DFT results

Q: What does r2SCAN meta-GGA give for CuNi<sub>3</sub>Y<sub>2</sub> [P6<sub>3</sub>/mmc]?
A: The elastic constant (C11) is 184 GPa, the elastic constant (C12) is 72.0 GPa, the elastic constant (C13) is 90.3 GPa, the elastic constant (C33) is 193 GPa and the elastic constant (C44) is 36.8 GPa.

Q: What does r2SCAN meta-GGA give for AuS<sub>3</sub>Se<sub>2</sub>Y<sub>6</sub> [C2/m]?
A: The elastic constant (C11) is 138 GPa, the elastic constant (C12) is 41.1 GPa, the elastic constant (C13) is 61.4 GPa, the elastic constant (C22) is 139 GPa, the elastic constant (C23) is 62.6 GPa and the elastic constant (C33) is 125 GPa.

Task: estimate the r2SCAN+rVV10 result for Br<sub>4</sub>K<sub>2</sub>RbTl [P2/m].
Answer: elastic constant (C44) 15.0 GPa, elastic constant (C55) 15.1 GPa, elastic constant (C66) 9.2 GPa, elastic constant (C15) -7.9 GPa, elastic constant (C25) 7.9 GPa and elastic constant (C35) 0.0 GPa

Q: What does r2SCAN meta-GGA give for Co<sub>3</sub>Ga<sub>4</sub>Sc<sub>2</sub> [Fmmm]?
A: The elastic constant (C44) is 70.8 GPa, the elastic constant (C55) is 11.2 GPa and the elastic constant (C66) is 63.1 GPa.

Q: What does r2SCAN meta-GGA give for YVPt2Sn2 [Pmn21]?
A: The elastic constant (C11) is 207 GPa, the elastic constant (C12) is 87.7 GPa, the elastic constant (C13) is 95.5 GPa, the elastic constant (C22) is 184 GPa, the elastic constant (C23) is 88.1 GPa and the elastic constant (C33) is 194 GPa.

Q: What does r2SCAN+U give for F<sub>6</sub>FeNb [P-1]?
A: The elastic constant (C11) is 26.2 GPa, the elastic constant (C12) is -5.5 GPa, the elastic constant (C13) is 15.0 GPa, the elastic constant (C22) is 32.2 GPa, the elastic constant (C23) is 20.5 GPa and the elastic constant (C33) is 64.3 GPa.

Q: What does r2SCAN meta-GGA give for AgAl<sub>2</sub>Ba<sub>2</sub> [C2/c]?
A: The elastic constant (C46) is 2.0 GPa.

Q: What does r2SCAN+rVV10 give for C30H34Co2N4O8 [P-1]?
A: The elastic constant (C45) is -0.4 GPa, the elastic constant (C46) is 0.1 GPa and the elastic constant (C56) is 4.1 GPa.

Q: What does r2SCAN meta-GGA give for Cu<sub>3</sub>SSe [P6<sub>3</sub>mc]?
A: The elastic constant (C11) is 104 GPa, the elastic constant (C12) is 77.9 GPa, the elastic constant (C13) is 69.4 GPa, the elastic constant (C33) is 117 GPa and the elastic constant (C44) is 17.7 GPa.

Task: estimate the r2SCAN meta-GGA result for Cu<sub>2</sub>La<sub>2</sub>SiSn [P-6m2].
Answer: elastic constant (C11) 144 GPa, elastic constant (C12) 51.7 GPa, elastic constant (C13) 59.4 GPa, elastic constant (C33) 86.9 GPa and elastic constant (C44) 43.5 GPa

Q: What does r2SCAN meta-GGA give for AsMnSe [P2<sub>1</sub>/c]?
A: The elastic constant (C44) is 42.0 GPa, the elastic constant (C55) is 24.6 GPa, the elastic constant (C66) is 23.0 GPa, the elastic constant (C15) is 1.2 GPa, the elastic constant (C25) is -1.6 GPa and the elastic constant (C35) is 2.1 GPa.

Task: estimate the r2SCAN meta-GGA result for Cu2F5 [C2/c].
Answer: elastic constant (C46) -15.6 GPa

Q: What does r2SCAN meta-GGA give for Ca2RhRuO6 [P21/c]?
A: The elastic constant (C11) is 262 GPa, the elastic constant (C12) is 172 GPa, the elastic constant (C13) is 104 GPa, the elastic constant (C22) is 303 GPa, the elastic constant (C23) is 110 GPa and the elastic constant (C33) is 345 GPa.

Q: What does r2SCAN meta-GGA give for CuNbPd<sub>6</sub> [P4/mmm]?
A: The elastic constant (C11) is 241 GPa, the elastic constant (C12) is 166 GPa, the elastic constant (C13) is 164 GPa, the elastic constant (C33) is 236 GPa, the elastic constant (C44) is 102 GPa and the elastic constant (C66) is 99.0 GPa.

Task: estimate the r2SCAN meta-GGA result for 27H-CSi [P3m1].
Answer: elastic constant (C11) 524 GPa, elastic constant (C12) 110 GPa, elastic constant (C13) 51.5 GPa, elastic constant (C33) 575 GPa, elastic constant (C44) 174 GPa and elastic constant (C14) -6.3 GPa

Task: estimate the r2SCAN meta-GGA result for CuHfPtSc [F-43m].
Answer: elastic constant (C11) 197 GPa, elastic constant (C12) 120 GPa and elastic constant (C44) 56.0 GPa